DFT results

- Ga7P6Sb (R3m), neutral Ga vacancy (site 4 of 7), 42-atom cell: DFT-r2SCAN highest spin moment of any atom 0.340 μB
- TiGaAl (I41/amd), (001) surface, 18.0 Å film: DFT (LDA) γ_surf 1.85 J m⁻²
- (10-10) NbV5 surface (P-3m1), 14.8 Å film: DFT-r2SCAN ⟨dNN⟩ 2.484 angstrom, distance between the top and bottom atomic planes of the slab 13.37 angstrom, smallest interatomic separation 2.223 angstrom
- Te (Pm-3m), (001) surface, 9.5 Å film: DFT-r2SCAN γ_surf 0.17 J m⁻²
- Co6AlSi (P4/mmm), neutral Si vacancy, 32-atom cell: DFT-PBEsol average outward breathing displacement of the defect's nearest neighbours -0.054 angstrom, maximum host-atom displacement 0.079 angstrom
- Ag6Zn6Sn (C2/m), Cu substitutional on Ag (site 3 of 3), 1 in 12: DFT-r2SCAN (remark: doubtful: the cells may differ in a second way, such as a distortion that only some of them made, so their differences needn't come from the stated change) substitution energy 0.14 eV
- ScPd14Au (P4/mmm), neutral Pd monovacancy (site 2 of 5), 32-atom cell, from the pure elements: DFT-HSE06 (remark: doubtful: it includes the strain energy of another functional's geometry) energy of formation 1.02 eV
- (001) beta-CsBiS2 surface (P21/c), 3.6 Å film: DFT-r2SCAN γ_surf 0.25 J m⁻²